Computed values

With PBEsol on r2SCAN geometries, we obtain for vacancy-mediated migration of palladium in ZrSi₂ (Cmcm) (replacing Si, paired with a vacancy on the Si sublattice, axis lengths c < a < b) (remark: not checked against measurements; activation energies built on it missed their lab check) a migration barrier (within the (010) plane) of 1.46 eV, a upper bound on the migration barrier (in all three dimensions) of 2.37 eV and a top of the highest hop in which the guest moves (above the lowest guest-vacancy pair) of 1.46 eV.
Calculations on vacancy-mediated migration of chromium in NiAl (Pm3̄m) (substitutional on the Al site, paired with V_Al) with PBEsol on r2SCAN geometries (remark: not checked against measurements; activation energies built on it missed their lab check) yield a migration barrier (in all three dimensions) of 2.38 eV and a top of the highest hop in which the guest moves (above the lowest guest-vacancy pair) of 2.38 eV.
Calculations on chromium interstitial migration in sinoite (Si₂N₂O) (path: the lowest for long-range travel along one line, charge +1) with HSE06 hybrid DFT (remark: not checked against measurements) yield a migration barrier of 0.34 eV and a migration volume (positive if pressure raises the barrier) of 5.6 Å³.
With HSE06 hybrid DFT, we obtain for diffusion of the O vacancy in bulk monoclinic ZrO2 (charge 0) (remark: the same calculation in r2SCAN missed its lab check; not relaxed in its magnetic state) a migration barrier of 1.73 eV.
With PBEsol on r2SCAN geometries, we obtain for Sb migration by the vacancy mechanism in TaC (Fm-3m) (on Ta's site, paired with a vacancy of Ta) (remark: not checked against measurements; activation energies built on it missed their lab check) a migration barrier (in all three dimensions) of 5.41 eV and a top of the highest hop in which the guest moves (above the lowest guest-vacancy pair) of 2.76 eV.
Calculations on vacancy-mediated migration of iron in NbAl₃ (I4/mmm) (substitutional on the Al site, paired with V_Al) with optB86b-vdW on r2SCAN geometries (remark: not checked against measurements; activation energies built on it missed their lab check) yield a migration barrier (within the (001) plane) of 1.09 eV, a upper bound on the migration barrier (in all three dimensions) of 1.18 eV and a top of the highest hop in which the guest moves (above the lowest guest-vacancy pair) of 1.09 eV.
Calculations on vacancy-mediated migration of hafnium in RuSi (Pm3̄m) (substitutional on the Ru site, paired with V_Ru) with PBEsol on r2SCAN geometries (remark: not checked against measurements; an upper bound; activation energies built on it missed their lab check) yield a migration barrier (in all three dimensions) of 3.55 eV and a top of the highest hop in which the guest moves (above the lowest guest-vacancy pair) of 2.76 eV.
With optB86b-vdW on r2SCAN geometries, we obtain for palladium interstitial migration in NbC (Fm3̄m) (remark: not checked against measurements) a migration barrier (in all three dimensions) of 2.76 eV, a solution energy at the highest saddle (against bulk Pd) of 9.69 eV, an energy of the true interstitial above the lowest form, where it takes a host atom's site of 0.86 eV and a migration barrier as a true interstitial, never resting on a host atom's site of 1.90 eV.
With RPBE on r2SCAN geometries, we obtain for vacancy-mediated migration of antimony in W₂C (P3̄1m) (substitutional on the W site, paired with V_W) (remark: not checked against measurements; activation energies built on it missed their lab check) a migration barrier (within the (001) plane) of 3.67 eV, a upper bound on the migration barrier (in all three dimensions) of 3.86 eV and a top of the highest hop in which the guest moves (above the lowest guest-vacancy pair) of 3.67 eV.
Calculations on vacancy-mediated migration of cobalt in ZrC (Fm3̄m) (substitutional on the C site, paired with V_C) with r2SCAN meta-GGA (remark: not checked against measurements; activation energies built on it missed their lab check) yield a migration barrier (in all three dimensions) of 2.34 eV and a top of the highest hop in which the guest moves (above the lowest guest-vacancy pair) of 0.49 eV.
With PBEsol on r2SCAN geometries, we obtain for Os migration by the vacancy mechanism in MoN (Pnma) (on Mo's site, paired with a vacancy of Mo, axes b < c < a) (remark: not checked against measurements; the perfect host can distort, which makes this less sure; activation energies built on it missed their lab check) a migration barrier (along [100]) of 3.31 eV, a upper bound on the migration barrier (in all three dimensions) of 3.31 eV and a top of the highest hop in which the guest moves (above the lowest guest-vacancy pair) of 1.77 eV.
With RPBE, we obtain for diffusion of the interstitial O along the coincidence interface of tetragonal WSi2(110) with Ti-terminated TiN(111) (matched at 4:9 surface cells, rotated by 0.2°, TiN strained by 1.2% and 0.4%) (remark: the same calculation in r2SCAN missed its lab check; an idealized interface) a migration barrier (along [-111]) of 1.55 eV, a migration barrier (in the plane, perpendicular to [-111]) of 1.55 eV, a migration barrier in the easiest direction minus the bulk's of 0.67 eV and a migration barrier in the easiest direction minus the bulk's, plus the segregation energy of -2.91 eV.
With PBEsol on r2SCAN geometries, we obtain for vacancy-mediated migration of rhenium in Ni₂Al₃ (P3̄m1) (substitutional on the Al site, paired with V_Al) (remark: not checked against measurements; activation energies built on it missed their lab check) a migration barrier (within the (001) plane) of 1.51 eV, a upper bound on the migration barrier (in all three dimensions) of 1.76 eV and a top of the highest hop in which the guest moves (above the lowest guest-vacancy pair) of 1.51 eV.
Calculations on migration of B interstitials along the (011) twin boundary in NiSi with the MnP structure with r2SCAN meta-GGA (remark: not checked against measurements) yield a migration barrier (along [100]) of 1.03 eV, a migration barrier (along [01-1]) of 0.56 eV, a migration barrier in the easiest direction minus the bulk's of -0.39 eV and a migration barrier in the easiest direction minus the bulk's, plus the segregation energy of -0.89 eV.
With r2SCAN meta-GGA, we obtain for vacancy-mediated migration of lanthanum in TiC (Fm3̄m) (substitutional on the Ti site, paired with V_Ti) (remark: not checked against measurements; a lower path may be missing; activation energies built on it missed their lab check) a migration barrier (in all three dimensions) of 5.16 eV.
With RPBE on r2SCAN geometries, we obtain for vacancy-mediated migration of hafnium in Al (Fm3̄m) (substitutional on the Al site, paired with V_Al) (remark: not checked against measurements) a migration barrier (in all three dimensions) of 1.33 eV, a top of the highest hop in which the guest moves (above the lowest guest-vacancy pair) of 1.33 eV and a solute-vacancy binding energy (positive if they attract) of 0.09 eV.
With HSE06 hybrid DFT, we obtain for He migration by the interstitial mechanism in zinc-blende AlAs (F-43m) (path: the lowest for long-range travel, charge 0) (remark: not checked against measurements) a migration barrier of 0.71 eV, a migration volume (positive if pressure raises the barrier) of 2.8 Å³, a slope of the migration barrier with tensile biaxial strain in the (001) plane of -14 meV/%, a slope of the migration barrier with tensile strain under uniaxial stress along [110] (minimum over orientations) of -24 meV/% and a slope of the migration barrier with tensile strain under uniaxial stress along [110] (maximum over orientations) of 10 meV/%.
Calculations on osmium interstitial migration in Mo₂C (Pbcn) (b > c > a) with r2SCAN meta-GGA (remark: not checked against measurements) yield a migration barrier (along [001]) of 0.59 eV, a migration barrier (in all three dimensions) of 1.31 eV and a solution energy at the highest saddle (against bulk Os) of 6.77 eV.
Calculations on V migration by the vacancy mechanism in IrAl (Pm-3m) (on Ir's site, paired with a vacancy of Ir) with RPBE on r2SCAN geometries (remark: not checked against measurements; an upper bound; activation energies built on it missed their lab check) yield a migration barrier (in all three dimensions) of 4.51 eV and a top of the highest hop in which the guest moves (above the lowest guest-vacancy pair) of 2.99 eV.
Calculations on diffusion of the pair of substitutional P and a vacancy on Al sites in bulk CsCl-type RhAl with DFT (PBEsol) (remark: not checked against measurements) yield a migration barrier of 2.34 eV.
With PBEsol on r2SCAN geometries, we obtain for Rh migration by the interstitial mechanism in W (Pm-3n) (remark: not checked against measurements; activation energies built on it missed their lab check) a migration barrier (in all three dimensions) of 0.42 eV.
With DFT (PBEsol), we obtain for gallium interstitial migration in rhombohedral perovskite LaAlO₃ (path: the lowest for long-range travel, charge +1) (remark: not checked against measurements) a migration barrier of 1.08 eV.
With RPBE on r2SCAN geometries, we obtain for vacancy-mediated migration of zinc in CoSi₂ (Fm3̄m) (substitutional on the Si site, paired with V_Si) (remark: not checked against measurements; a structure wasn't relaxed in its final electronic state; an upper bound; activation energies built on it missed their lab check) a migration barrier (in all three dimensions) of 1.29 eV and a top of the highest hop in which the guest moves (above the lowest guest-vacancy pair) of 0.80 eV.
Calculations on vacancy-mediated migration of osmium in Zr (P6₃/mmc) (substitutional on the Zr site, paired with V_Zr) with PBEsol on r2SCAN geometries (remark: not checked against measurements) yield a migration barrier (within the (001) plane) of 1.23 eV, a upper bound on the migration barrier (in all three dimensions) of 1.37 eV, a top of the highest hop in which the guest moves (above the lowest guest-vacancy pair) of 1.23 eV and a solute-vacancy binding energy (positive if they attract) of 0.42 eV.